Simulation summary

With r2SCAN+rVV10, we obtain for a gain peak (mostly the umbrella of CH3 bonded to S) in the infrared difference spectrum (after less before, reacting groups only, field normal to the surface, 20 cm-1 line width) of the step OH* + MeSO3H → O3SMe* + H2O on hydroxylated m-HfO2(-111) (2.3 terminal OH and 2.3 μ-OH per nm²) (lateral cell size 1.3 nm²) (remark: such values missed their lab check in r2SCAN+rVV10; the product may have lower forms) a harmonic wavenumber of 1340 cm-1. Calculations on the band of the O-H stretch of hydrogen-bonded OH2 bonded to Mg (one mode per cell) at the reacting site before the step Mg-O-H* + HfCl4 → Mg-O-HfCl3* + HCl (earlier: MgCp2 binds at O-H and loses Cp as CpH, then H2O replaces the grafted group's Cp with OH, releasing CpH) on low-cristobalite SiO2(101) (single-silanol coverage: 4.9 nm⁻²) (lateral cell size 1.6 nm²) with DFT-PBEsol (remark: such values missed their lab check in r2SCAN+rVV10; other bonds also changed, which the equation doesn't show) yield a harmonic wavenumber of 2953 cm-1. With DFT-PBEsol, we obtain for the band of the bend of CH bonded to two C and N (mixed with the rock of CH3 bonded to C; C-C stretch of CH3 bonded to C; the lower in wavenumber of 2 such; 2 modes per cell) at the reacting site after the step SiH3(NiPr2) → SiH3* + NiPr2* on bare Mo(110) (1.1 nm² cell) (remark: such values missed their lab check in r2SCAN+rVV10; the product may have lower forms) a harmonic wavenumber (intensity-weighted mean) of 1172 cm-1. With HSE06 at r2SCAN's lattice, we obtain for the germanium–nitrogen complex (Ge_Zr–N_O) in monoclinic ZrO2 (charge +1, at a 3-fold site of O, C1 symmetry, local vibrational mode: the only one, mainly a stretch of O-N) (remark: its lab check passed, but had no case like this) a harmonic wavenumber of 925 cm-1. With DFT-PBEsol, we obtain for the band of the Si-P stretch of PH2 bonded to Si (mixed with the motion of the slab's own bonds; one mode per cell) at the reacting site after the step PH3(g) → PH2* + H* (at the two atoms of one dimer (bare Si and bare Si)) on clean Si0.25Ge0.75(001)-2×1 (lateral cell size 2.5 nm²) (remark: the product may have lower forms) a harmonic wavenumber of 450 cm-1. Calculations on a gain peak (mostly the bend of NH bonded to two Si) in the infrared difference spectrum (after less before, reacting groups only, field normal to the surface, 20 cm-1 line width) of the step O-H* + SiMe3(NMe2) → O-SiMe3* + HNMe2 on β-Si3N4(0001) with 6.0 OH and 6.0 NH per nm² (1.5 nm² cell) with r2SCAN+rVV10 (remark: such values missed their lab check in r2SCAN+rVV10; the product may have lower forms) yield a harmonic wavenumber of 1181 cm-1. With r2SCAN+rVV10, we obtain for a gain peak (mostly the O-H stretch of OH bonded to Ga and In) in the infrared difference spectrum (after less before, reacting groups only, field normal to the surface, 20 cm-1 line width) of the step O-H* + O-AlCl2* → (O)2AlCl* + HCl (earlier: AlCl3 monomer binds at O-H and loses Cl as HCl) on amorphous InGaZnO4 with 6.9 OH per nm² (1.2 nm² cell) (remark: such values missed their lab check in r2SCAN+rVV10; one small patch, and a learned potential made the glass; other bonds also changed, which the equation doesn't show; the product may have lower forms) a harmonic wavenumber of 3802 cm-1. With RPBE at r2SCAN's lattice, we obtain for the silicon–vacancy complex (Si_As–V_As) in GaAs (charge 0, C1 symmetry, local vibrational mode: the 2nd highest of 3) a harmonic wavenumber (64-site cell, one k-point) of 406 cm-1. With r2SCAN+rVV10, we obtain for a gain peak (mostly the antisymmetric N-H stretch of NH2 bonded to Ge) in the infrared difference spectrum (after less before, reacting groups only, field normal to the surface, 20 cm-1 line width) of the step NH3(g) → NH2* + H* (at neighbouring atoms of two dimers in one row (bare Ge and bare Ge)) on clean Si(001)-2×1 (2.4 nm² cell) (remark: the product may have lower forms) a harmonic wavenumber of 3549 cm-1. With r2SCAN+rVV10, we obtain for a loss peak (mostly the O-H stretch of hydrogen-bonded OH bonded to three Al) in the infrared difference spectrum (after less before, reacting groups only, field normal to the surface, 20 cm-1 line width) of the step O-H* + SiMe3(NMe2) → O-SiMe3* + HNMe2 on hydroxylated α-Al2O3(1-102) with terminal and bridging OH densities of 4.1 and 4.1 nm⁻² (lateral cell size 1.2 nm²) (remark: such values missed their lab check in r2SCAN+rVV10; the product may have lower forms) a harmonic wavenumber of 2858 cm-1. With PBEsol at r2SCAN's lattice, we obtain for B on Al's site next to B on Al's site in wurtzite AlN in P63mc (charge +1, C1 symmetry, local vibrational mode: the highest of 2) a harmonic wavenumber of 980 cm-1. With DFT (r2SCAN), we obtain for Al on La's site next to N on O's site in hexagonal La2O3 in P-3m1 (charge +4, at a 4-fold site of O, C1 symmetry, local vibrational mode: the 3rd highest of 6, mainly a stretch of O-Al) (remark: its lab check passed, but had no case like this) a harmonic wavenumber of 769 cm-1 and a harmonic wavenumber (¹⁸O in place of ¹⁶O at an O 1.75 Å from the defect's Al) of 753 cm-1. With RPBE at r2SCAN's lattice, we obtain for interstitial H in α-quartz GeO2 in P3121 (charge +1, C1 symmetry, local vibrational mode: the highest of 3, mainly a stretch of O-H) (remark: rough, as the stretch pulls hard on its neighbours) a harmonic wavenumber of 3216 cm-1. Calculations on the beryllium–phosphorus complex (Be_In–P_In) in InP (charge +1, Cs symmetry, local vibrational mode: the highest of 14 found about its light atoms) with DFT (r2SCAN) (remark: further local modes may be missing; the cell may be too small) yield a harmonic wavenumber of 509 cm-1 and a harmonic wavenumber (64-site cell, one k-point) of 504 cm-1. Calculations on the band of the skeletal bend at C bonded to O and W (mixed with the skeletal bend at C bonded to O, two Ru and W; skeletal bend at W bonded to five C and four Ru; the lower in wavenumber of 2 such; 2 modes per cell) at the reacting site before the step W(CO)5* → W(CO)4* + CO* (earlier: W(CO)6 dissociates at its bond to CO) on clean Ru(0001) surface (lateral cell size 1.0 nm²) with DFT-PBEsol (remark: such values missed their lab check in r2SCAN+rVV10) yield a harmonic wavenumber (intensity-weighted mean) of 363 cm-1. Calculations on the band of the bend of CH bonded to two C and Ir (the 6th highest in wavenumber of 6 such; 3 modes per cell) at the reacting site after the step RuCp2 → Ru(C5H5)* + C5H5* on Ir(111), with a quarter layer of O in fcc hollows (2×2) (1.0 nm² cell) with r2SCAN+rVV10 (remark: such values missed their lab check in r2SCAN+rVV10; the product may have lower forms) yield a harmonic wavenumber (intensity-weighted mean) of 863 cm-1 and a harmonic wavenumber with D in place of H of 633 cm-1. Calculations on a gain peak (mostly the antisymmetric C-H stretch of CH3 bonded to N; the higher in wavenumber of 2 such) in the infrared difference spectrum (after less before, reacting groups only, field normal to the surface, 20 cm-1 line width) of the step C-H* + Hf(NMe2)4 → C-Hf(NMe2)3* + HNMe2 on diamond(111), with one H on each top C atom (0.9 nm² cell) with r2SCAN+rVV10 (remark: the product may have lower forms) yield a harmonic wavenumber of 3057 cm-1. With DFT-PBEsol, we obtain for the band of the bend of GeH bonded to three Ge (10 modes per cell) at the reacting site before the step Ge-H* + MoO2Cl2 → Ge-MoO2Cl* + HCl on H-passivated Ge(111) surface with one H bonded to each top-layer Ge (lateral cell size 1.2 nm²) a harmonic wavenumber (intensity-weighted mean) of 540 cm-1.